DFT results

We ran revTPSS on Mg4Rh3Ni (R-3m) and found that its density of states within about 0.2 eV of the Fermi energy is 0.485 states/eV per atom.